DFT results

With PBEsol+U, we obtain for the (110) face of HfTiO4 (space group I41md) (d_slab = 7.1 Å) a computed smallest direct gap of 2.870 eV.

With AM05, we obtain for the (110) face of Lu2Si2O7 (space group C2/m) (d_slab = 10.6 Å) (remark: doubtful: it includes the strain energy of another functional's geometry) a surface energy of 1.10 J/m².

With DFT-PBEsol, we obtain for the (100) face of ZrTiO4 (space group C2/m) (d_slab = 18.2 Å) an ionization potential of 7.08 eV.

With DFT-PBE, we obtain for TaSiC2 (space group R3m) a volume of 12.4 Å³ per atom.

Calculations on V(H)^0 in fluorite-type LuH2 (space group Fm-3m) (supercell size: 24 atoms, chemical potential limit: H-rich) with DFT-PBE (remark: doubtful: it includes the strain energy of another functional's geometry) yield a formation energy of 1.44 eV.

With DFT-PBEsol, we obtain for the (11-20) face of NaTaO3 (space group R3c) (d_slab = 8.2 Å) a surface energy of 1.31 J/m².

Calculations on PdNiGe2 (space group Pmn21) with PET-OMat-S (machine-learned potential) yield a volume of 15.2 Å³ per atom.

With DFT-PBE, we obtain for Ga(Sn) in SnGe5 (space group P3m1) (1 of 4 replaced) a density of states within about 0.4 eV of the Fermi level of 0.120 states/eV per atom.

As measured, undoped BN (hexagonal, P63/mmc) has a band gap of 5.9 eV (direct). With PW91, we obtain for C(N) in w-BN (space group P63mc) (1 of 18 replaced) a computed widest gap near the Fermi level of 4.747 eV and a computed gap between filled and empty levels of 0.000 eV.

With DFT-r2SCAN, we obtain for a freestanding sheet of AlGa3TeSeS2 an ionization potential of 5.36 eV.

Calculations on the (001) surface of PtCu2Al2 (space group C2/m) (8.9 Å film) with DFT-PBE yield a surface energy of 1.44 J/m².

With PW91, we obtain for IrSbS (space group Pmn21) (remark: doubtful: it includes the strain energy of another functional's geometry) a formation energy of -0.42 eV per atom.